Relaxed structures from a DFT study of O on P's site at the P core of the 30° Shockley partial in GaP (F-43m)

They can include metastable forms and reference structures, such as a clean host or a free molecule. Learned potentials proposed many of the starting structures, and made any amorphous part.

The defect in the dipole's cell (Ga288OP287, charge -2, net moment 1 μB), relaxed in r2SCAN:
576
Lattice="20.6184 -18.908 0.9328 19.5518 18.908 -0.8187 0 0 15.4207" pbc="T T T"
P 12.018 9.04 -0.347
Ga 27.627 9.862 -0.275
P 16.522 5.884 -0.18
Ga 25.441 6.687 -0.196
P 18.74 9.03 -0.157
P 25.417 9.045 -0.198
Ga 14.26 9.82 -0.226
P 14.288 12.188 -0.198
Ga 23.282 3.534 -0.095
P 23.224 5.894 -0.145
Ga 18.754 6.669 -0.147
Ga 20.969 9.82 -0.149
P 20.98 12.179 -0.113
Ga 16.531 12.969 -0.124
Ga 23.206 12.975 -0.138
P 23.237 15.329 -0.062
P 16.594 15.33 -0.039
Ga 18.838 16.131 -0.011
P 12.274 -0.441 0.062
Ga 25.824 -2.747 0.226
Ga 12.446 -2.784 0.256
Ga 10.288 -5.923 0.419
P 10.263 -3.583 0.416
P 30.426 -3.449 0.387
Ga 30.409 -5.837 0.479
P 8.074 -6.706 0.58
Ga 5.896 -2.755 0.727
Ga 32.696 -2.7 0.827
P 6.04 -0.404 0.882
Ga 3.858 0.388 0.909
P 39.634 -0.408 1.07
Ga 37.438 0.396 1.125
P 32.87 -0.353 1.231
P 4.09 2.75 1.163
Ga 6.384 3.456 1.241
P 6.407 5.851 1.32
Ga 33.165 3.608 1.442
P 33.2 5.958 1.477
Ga 8.647 6.647 1.496
P 10.978 2.689 1.635
P 30.953 2.889 1.609
Ga 28.758 6.743 1.609
P 28.743 9.088 1.63
Ga 10.895 9.854 1.555
Ga 13.193 3.517 1.734
P 13.16 5.887 1.656
P 26.559 5.908 1.723
Ga 15.394 6.672 1.736
P 15.387 9.038 1.715
Ga 24.302 9.821 1.74
P 9.051 -0.529 1.781
P 17.71 2.743 1.828
P 24.402 2.749 1.837
Ga 19.934 3.526 1.842
Ga 26.612 3.546 1.775
P 19.879 5.886 1.789
Ga 22.103 6.672 1.782
P 22.08 9.03 1.775
Ga 17.623 9.82 1.769
P 17.642 12.183 1.805
P 24.299 12.173 1.775
Ga 19.875 12.973 1.824
P 28.886 -0.389 1.881
Ga 24.527 0.389 1.933
P 19.926 15.333 1.907
Ga 22.158 16.137 1.89
P 15.604 -0.401 1.966
P 22.316 -0.404 1.966
Ga 11.155 0.332 1.991
Ga 17.819 0.385 1.952
P 18.014 -16.142 2.124
Ga 20.243 -15.348 2.095
P 20.229 -3.544 2.098
Ga 15.755 -2.756 2.108
Ga 22.452 -2.762 2.103
P 20.301 -12.985 2.168
Ga 15.866 -12.178 2.221
Ga 22.536 -12.204 2.18
P 15.868 -9.823 2.24
P 22.554 -9.839 2.204
Ga 24.792 -9.062 2.249
Ga 18.089 -9.043 2.2
P 18.065 -6.685 2.179
P 24.78 -6.696 2.219
Ga 13.604 -5.907 2.241
Ga 20.288 -5.903 2.167
P 13.557 -3.556 2.186
P 26.972 -3.537 2.196
Ga 29.205 -2.709 2.238
Ga 30.94 0.631 2.242
Ga 11.411 -9.038 2.346
P 11.389 -6.687 2.349
Ga 27.016 -5.9 2.287
P 29.282 -9.872 2.389
P 31.534 -6.669 2.441
Ga 9.158 -2.758 2.355
Ga 6.962 -5.939 2.531
P 6.974 -3.606 2.599
Ga 33.787 -5.912 2.652
P 33.84 -3.548 2.737
Ga 36.108 -2.777 2.83
P 2.756 -0.403 2.846
Ga 0.557 0.397 2.91
Ga 7.23 0.362 2.86
P 36.338 -0.417 3.036
Ga 34.146 0.365 3.13
P 7.491 2.713 3.209
P 34.25 2.757 3.327
Ga 32.093 6.742 3.419
Ga 9.772 3.445 3.485
Ga 29.885 3.703 3.547
P 9.774 5.841 3.458
P 29.857 6.027 3.538
P 12.017 9.045 3.51
Ga 12.01 6.662 3.558
Ga 14.259 9.828 3.631
Ga 27.632 9.844 3.581
P 14.354 2.74 3.693
P 27.725 2.761 3.696
Ga 16.579 3.528 3.741
P 16.528 5.89 3.678
P 23.226 5.89 3.708
Ga 18.758 6.671 3.711
Ga 25.443 6.686 3.657
P 18.741 9.033 3.699
P 25.416 9.041 3.657
Ga 20.97 9.82 3.707
P 14.282 12.197 3.66
P 20.98 12.18 3.743
Ga 16.526 12.973 3.735
Ga 23.206 12.973 3.718
Ga 27.798 0.377 3.824
P 21.065 2.742 3.779
Ga 23.28 3.531 3.758
P 16.581 15.335 3.827
P 23.246 15.331 3.794
Ga 18.825 16.133 3.849
P 12.289 -0.419 3.948
P 18.973 -0.401 3.885
P 25.602 -0.404 3.899
Ga 14.488 0.381 3.894
Ga 21.185 0.383 3.878
P 21.345 -16.141 4.013
Ga 23.594 -15.354 4.025
P 16.888 -3.544 4.036
Ga 19.099 -2.758 4.012
Ga 16.908 -15.348 4.067
P 16.964 -12.983 4.133
P 23.651 -12.989 4.108
Ga 19.189 -12.197 4.102
P 19.201 -9.834 4.125
Ga 21.431 -9.052 4.127
P 21.412 -6.691 4.104
Ga 16.944 -5.901 4.104
Ga 23.644 -5.912 4.13
P 23.586 -3.552 4.055
Ga 12.428 -2.769 4.11
Ga 25.814 -2.756 4.089
Ga 25.904 -12.23 4.168
P 25.924 -9.851 4.186
Ga 14.754 -9.041 4.176
P 14.73 -6.69 4.158
P 28.173 -6.67 4.241
P 30.441 -3.444 4.238
P 12.536 -9.821 4.252
Ga 28.164 -9.053 4.291
Ga 10.274 -5.906 4.296
Ga 30.414 -5.835 4.332
P 10.232 -3.555 4.291
P 8.068 -6.72 4.435
Ga 5.922 -2.783 4.564
Ga 32.733 -2.731 4.67
P 6.069 -0.42 4.744
Ga 31.008 0.629 4.725
Ga 3.883 0.398 4.786
P 39.597 -0.405 4.937
Ga 37.395 0.397 5.005
P 4.082 2.763 5.021
P 33.059 -0.409 5.078
Ga 6.348 3.535 5.105
P 6.394 5.903 5.186
Ga 33.185 3.617 5.276
P 33.206 5.966 5.328
P 30.988 2.876 5.426
Ga 8.648 6.657 5.351
Ga 10.896 9.861 5.412
P 10.955 2.689 5.481
P 13.155 5.881 5.512
Ga 28.753 6.744 5.492
P 28.742 9.084 5.498
Ga 13.189 3.508 5.585
Ga 26.602 3.547 5.612
P 19.884 5.888 5.644
P 26.553 5.907 5.579
Ga 15.391 6.67 5.59
Ga 22.107 6.672 5.636
P 15.385 9.036 5.569
P 22.08 9.029 5.63
Ga 17.622 9.817 5.624
Ga 24.301 9.816 5.596
P 24.296 12.168 5.632
P 29.061 -0.339 5.727
P 17.723 2.746 5.686
P 24.393 2.747 5.693
Ga 19.943 3.528 5.699
P 17.642 12.179 5.658
Ga 19.874 12.97 5.679
Ga 22.156 16.136 5.74
P 15.663 -0.403 5.817
P 22.289 -0.408 5.832
Ga 17.86 0.387 5.804
Ga 24.492 0.387 5.811
P 19.926 15.331 5.757
Ga 11.143 0.347 5.866
P 18.003 -16.141 5.981
Ga 20.235 -15.347 5.951
P 20.299 -12.984 6.023
Ga 22.535 -12.199 6.036
P 18.063 -6.684 6.036
Ga 20.285 -5.905 6.024
P 13.567 -3.562 6.023
P 20.224 -3.546 5.956
P 26.994 -3.519 6.048
Ga 15.765 -2.76 5.956
Ga 22.446 -2.765 5.961
Ga 15.871 -12.176 6.074
P 15.868 -9.822 6.097
P 22.555 -9.834 6.058
Ga 24.796 -9.059 6.103
Ga 18.089 -9.042 6.057
P 24.788 -6.69 6.072
Ga 13.61 -5.914 6.09
Ga 27.026 -5.888 6.141
Ga 29.233 -2.677 6.086
P 29.283 -9.865 6.246
Ga 11.419 -9.065 6.195
P 11.405 -6.725 6.189
P 31.533 -6.664 6.299
Ga 9.174 -2.851 6.296
Ga 6.96 -5.952 6.386
Ga 33.785 -5.907 6.517
P 6.965 -3.614 6.465
P 33.83 -3.542 6.616
Ga 36.094 -2.763 6.698
P 2.745 -0.403 6.693
Ga 7.123 0.38 6.72
P 9.209 -0.582 6.752
Ga 0.556 0.4 6.753
P 36.278 -0.399 6.931
P 7.467 2.725 7.041
Ga 34.066 0.425 7.05
P 34.238 2.792 7.192
Ga 9.763 3.438 7.341
P 9.77 5.836 7.313
Ga 32.089 6.733 7.278
Ga 29.891 3.597 7.384
P 29.872 5.955 7.387
Ga 12.007 6.661 7.412
P 12.016 9.044 7.365
Ga 27.624 9.844 7.437
P 14.362 2.735 7.545
P 27.706 2.776 7.542
P 16.53 5.893 7.532
Ga 25.439 6.678 7.515
P 25.413 9.033 7.513
Ga 14.26 9.823 7.486
P 14.288 12.19 7.514
Ga 27.872 0.422 7.618
P 21.065 2.741 7.64
Ga 16.581 3.532 7.593
Ga 23.281 3.531 7.617
P 23.221 5.889 7.566
Ga 18.76 6.673 7.565
P 18.741 9.034 7.555
Ga 20.969 9.819 7.563
P 20.977 12.179 7.599
Ga 16.532 12.971 7.589
Ga 23.201 12.971 7.573
P 23.234 15.328 7.647
P 25.657 -0.393 7.726
Ga 14.566 0.376 7.742
Ga 21.172 0.382 7.748
P 16.595 15.332 7.674
Ga 18.839 16.133 7.704
P 12.4 -0.427 7.772
P 18.962 -0.401 7.762
P 21.34 -16.139 7.868
Ga 16.91 -15.344 7.93
Ga 23.584 -15.348 7.884
P 16.883 -3.544 7.896
P 23.593 -3.548 7.908
Ga 19.096 -2.759 7.871
Ga 25.823 -2.748 7.937
P 16.965 -12.979 7.991
P 23.648 -12.984 7.965
Ga 19.191 -12.197 7.96
Ga 25.894 -12.211 8.038
P 19.204 -9.834 7.981
P 25.919 -9.84 8.049
Ga 21.434 -9.052 7.984
Ga 14.748 -9.045 8.033
P 14.724 -6.692 8.017
P 21.416 -6.69 7.959
Ga 16.939 -5.902 7.963
Ga 23.649 -5.911 7.985
Ga 12.456 -2.784 7.954
P 12.527 -9.823 8.12
Ga 28.163 -9.052 8.148
P 28.17 -6.67 8.098
P 10.309 -3.7 8.147
P 30.427 -3.447 8.098
Ga 10.314 -6.008 8.154
Ga 30.41 -5.835 8.19
P 8.074 -6.729 8.288
Ga 5.899 -2.768 8.418
Ga 32.697 -2.699 8.538
P 5.978 -0.404 8.618
Ga 3.817 0.399 8.66
P 39.645 -0.407 8.798
Ga 37.445 0.395 8.844
P 32.872 -0.352 8.94
P 4.068 2.762 8.877
Ga 6.34 3.519 8.958
P 6.391 5.891 9.044
Ga 33.166 3.609 9.153
P 33.2 5.958 9.189
Ga 8.645 6.649 9.208
P 10.971 2.684 9.331
P 30.953 2.89 9.32
Ga 28.758 6.74 9.323
P 28.743 9.084 9.346
Ga 10.895 9.855 9.268
Ga 13.191 3.514 9.431
P 13.157 5.884 9.364
P 26.558 5.906 9.436
Ga 15.393 6.671 9.444
P 15.386 9.037 9.426
Ga 24.302 9.818 9.45
P 9.14 -0.59 9.543
P 17.714 2.744 9.544
P 24.402 2.748 9.549
Ga 26.611 3.544 9.487
P 19.881 5.887 9.501
Ga 22.104 6.672 9.494
P 22.08 9.03 9.486
Ga 17.622 9.82 9.48
P 17.643 12.183 9.517
P 24.3 12.17 9.483
Ga 19.877 12.974 9.538
P 28.885 -0.389 9.591
Ga 24.527 0.388 9.645
Ga 19.936 3.527 9.556
P 19.931 15.334 9.62
Ga 22.166 16.139 9.603
P 15.634 -0.404 9.715
P 22.315 -0.405 9.68
Ga 11.236 0.336 9.664
Ga 17.84 0.386 9.684
P 18.015 -16.142 9.838
Ga 20.243 -15.349 9.813
P 20.229 -3.545 9.81
Ga 15.767 -2.76 9.82
Ga 22.452 -2.763 9.815
P 20.302 -12.985 9.882
Ga 15.866 -12.179 9.932
Ga 22.537 -12.204 9.899
P 22.554 -9.84 9.918
Ga 18.089 -9.044 9.911
P 18.066 -6.686 9.89
P 24.78 -6.697 9.933
Ga 20.288 -5.904 9.878
P 13.57 -3.563 9.885
P 26.972 -3.537 9.906
Ga 29.204 -2.709 9.948
P 15.868 -9.824 9.952
Ga 24.793 -9.064 9.969
Ga 13.609 -5.915 9.953
Ga 27.015 -5.9 9.999
Ga 9.185 -2.844 10.04
Ga 30.94 0.631 9.951
P 29.282 -9.871 10.102
Ga 11.418 -9.058 10.075
P 11.402 -6.714 10.095
P 31.534 -6.669 10.153
Ga 6.963 -5.948 10.231
P 6.979 -3.613 10.295
Ga 33.787 -5.912 10.364
P 33.84 -3.548 10.448
Ga 36.108 -2.778 10.543
Ga 7.254 0.341 10.531
P 2.779 -0.405 10.608
Ga 0.574 0.395 10.649
P 36.336 -0.418 10.749
Ga 34.146 0.365 10.841
P 7.487 2.698 10.88
P 34.25 2.756 11.038
Ga 32.095 6.737 11.136
Ga 9.759 3.422 11.189
P 9.772 5.823 11.167
P 12.015 9.035 11.221
Ga 29.886 3.703 11.259
P 29.858 6.026 11.251
Ga 12.005 6.65 11.267
Ga 14.255 9.821 11.343
Ga 27.634 9.853 11.294
P 14.338 2.729 11.399
P 27.726 2.761 11.407
P 16.522 5.884 11.387
P 23.228 5.894 11.42
Ga 18.754 6.669 11.422
Ga 25.445 6.691 11.369
P 18.742 9.031 11.41
P 25.42 9.048 11.368
Ga 20.972 9.822 11.419
P 14.28 12.192 11.371
Ga 16.525 12.97 11.447
Ga 23.216 12.978 11.428
Ga 27.799 0.377 11.535
P 21.068 2.744 11.493
Ga 16.569 3.521 11.452
Ga 23.282 3.533 11.47
P 20.988 12.182 11.454
P 16.582 15.332 11.538
P 23.263 15.335 11.501
P 18.982 -0.401 11.613
P 25.603 -0.404 11.61
Ga 14.462 0.374 11.622
Ga 21.191 0.385 11.596
Ga 18.826 16.13 11.561
P 21.349 -16.142 11.733
Ga 19.102 -2.759 11.727
P 12.243 -0.433 11.678
Ga 23.599 -15.359 11.753
Ga 16.908 -15.348 11.781
P 16.964 -12.983 11.844
P 23.653 -12.993 11.829
Ga 19.189 -12.197 11.815
P 19.201 -9.834 11.837
Ga 21.431 -9.053 11.84
P 21.412 -6.691 11.816
Ga 16.947 -5.902 11.818
Ga 23.644 -5.912 11.843
P 23.586 -3.552 11.767
P 16.891 -3.546 11.753
Ga 12.446 -2.777 11.8
Ga 25.815 -2.756 11.8
Ga 25.905 -12.236 11.909
P 25.924 -9.856 11.911
Ga 14.756 -9.041 11.89
P 14.733 -6.689 11.873
P 30.44 -3.445 11.949
P 12.541 -9.828 11.979
Ga 28.164 -9.056 12.005
P 28.172 -6.672 11.952
Ga 10.273 -5.893 12.025
Ga 30.413 -5.836 12.043
P 10.243 -3.528 12.012
P 8.07 -6.706 12.146
Ga 5.94 -2.772 12.26
Ga 32.731 -2.732 12.381
Ga 31.006 0.627 12.433
P 6.217 -0.435 12.503
Ga 3.989 0.376 12.537
P 39.591 -0.408 12.655
Ga 37.391 0.397 12.718
P 4.114 2.747 12.739
P 33.056 -0.41 12.787
Ga 6.399 3.457 12.837
P 6.412 5.848 12.912
Ga 33.186 3.613 12.987
P 33.208 5.961 13.042
P 30.988 2.873 13.136
Ga 8.651 6.646 13.062
Ga 10.895 9.855 13.121
P 10.883 2.586 13.197
P 13.128 5.834 13.22
Ga 28.754 6.749 13.203
P 28.743 9.091 13.21
Ga 13.142 3.442 13.292
Ga 26.603 3.549 13.323
P 26.555 5.911 13.29
Ga 15.371 6.643 13.298
Ga 22.111 6.681 13.346
P 15.375 9.016 13.279
P 22.091 9.042 13.341
Ga 17.614 9.807 13.334
Ga 24.316 9.841 13.306
P 24.325 12.203 13.342
P 29.061 -0.34 13.437
P 17.717 2.745 13.395
P 24.396 2.749 13.404
Ga 19.94 3.53 13.409
P 19.886 5.891 13.354
P 17.64 12.171 13.368
Ga 19.874 12.966 13.388
Ga 22.164 16.131 13.447
P 15.639 -0.406 13.536
P 22.295 -0.407 13.546
Ga 17.845 0.387 13.52
Ga 24.497 0.388 13.523
P 19.93 15.327 13.466
Ga 10.945 0.198 13.589
P 18.004 -16.141 13.694
Ga 20.237 -15.348 13.667
P 20.298 -12.984 13.736
P 18.065 -6.685 13.749
Ga 20.287 -5.905 13.735
P 13.559 -3.555 13.738
P 20.226 -3.546 13.669
Ga 15.76 -2.762 13.669
Ga 22.447 -2.764 13.673
Ga 15.871 -12.176 13.786
Ga 22.534 -12.201 13.752
P 15.87 -9.821 13.809
P 22.555 -9.836 13.771
Ga 24.795 -9.059 13.82
Ga 18.09 -9.042 13.768
P 24.788 -6.69 13.786
Ga 13.611 -5.907 13.802
P 26.994 -3.52 13.759
Ga 29.232 -2.677 13.796
Ga 11.416 -9.053 13.912
P 11.402 -6.707 13.911
Ga 27.025 -5.889 13.852
O 9.226 -0.682 13.863
P 29.283 -9.874 13.956
P 31.531 -6.668 14.009
Ga 9.197 -2.629 13.964
Ga 6.996 -5.892 14.098
Ga 33.783 -5.91 14.227
P 7.009 -3.529 14.178
P 33.828 -3.545 14.325
Ga 36.092 -2.766 14.407
P 2.758 -0.411 14.392
Ga 7.54 0.176 14.508
Ga 0.567 0.4 14.456
P 36.269 -0.401 14.639
Ga 34.06 0.423 14.76
P 7.572 2.602 14.764
P 34.237 2.789 14.903
P 9.781 5.839 15.023
Ga 32.09 6.733 14.988
Ga 9.79 3.451 15.071
Ga 29.892 3.598 15.094
P 29.873 5.955 15.097
Ga 12.013 6.657 15.122
Ga 27.875 0.422 15.329
P 14.338 2.729 15.254
P 21.066 2.743 15.348
P 27.707 2.776 15.252
Ga 16.568 3.522 15.3
P 25.661 -0.393 15.437
Ga 14.473 0.373 15.423
P 18.961 -0.401 15.468
Ga 21.172 0.384 15.457
P 21.352 -16.141 15.578
Ga 23.603 -15.359 15.594
Ga 16.908 -15.344 15.64
P 16.879 -3.544 15.608
P 23.594 -3.546 15.618
Ga 19.093 -2.759 15.581
P 16.964 -12.98 15.701
P 23.654 -12.992 15.674
Ga 19.189 -12.196 15.67
Ga 25.906 -12.233 15.748
P 19.204 -9.833 15.692
Ga 21.433 -9.051 15.694
Ga 14.749 -9.042 15.744
P 14.723 -6.687 15.728
P 21.416 -6.689 15.67
Ga 16.939 -5.901 15.673
Ga 23.648 -5.908 15.695
P 25.923 -9.855 15.758
P 12.529 -9.822 15.828
P 28.169 -6.674 15.807
Ga 28.163 -9.057 15.857
